First-principles data

We ran transition-state theory on ωB97M-V//r2SCAN+rVV10 on H2O adsorbed on a full inhibitor layer of CF3COOH (bound by CF3COOH + OH* → C2O2F3* + H2O; 3.4 per nm²) on a-SiO2 with a surface OH coverage of 4.1 per nm² (1.45 nm² cell, gas at 10 Pa) (remark: r2SCAN+rVV10 missed its lab check on layers' densities and losses; one patch of a glass that a learned potential made; the slab has a lower form) and found that its log10 of the equilibrium fractional coverage by the intact molecule, ignoring reactions (250 °C) is -7.1.